| Crystal | Space group | Case | Theory | Surface energy γ [J m⁻²] |
|---|---|---|---|---|
| trigonal Sr$_2$PtSn$_6$ | No. 164 | (0001) surface, 6.0 Å slab | PBEsol | 0.7 |
| monoclinic Ba$_3$In$_2$Ge$_4$ | No. 12 | (110) surface, 8.4 Å slab | r2SCAN+SOC | 0.6 |